Calculations on the reaction Ru(tmm)(CO)3* → Ru(CH2C(CH)CH2)(CO)3* + H* on Ru/Si-terminated CsCl-type RuSi(110) (tmm: trimethylenemethane) with harmonic transition-state theory on RPBE//rev-vdW-DF2 (remark: the barrier may be too low, as DFT didn't follow the whole path) yield a log10 of the backward rate constant in s⁻¹ (300 °C, per site at unit coverages) of 2.9 and a log10 of the reaction probability per collision from the gas (300 °C) of -18.0.

Calculations on the gas-phase reaction TiI4 + H2 → TiHI3 + HI with ωB97M-V//PBE0-D3(BJ) in PySCF (remark: not checked against measurements) yield an activation enthalpy at 298 K (one step, from separated reactants) of 156.9 kJ/mol.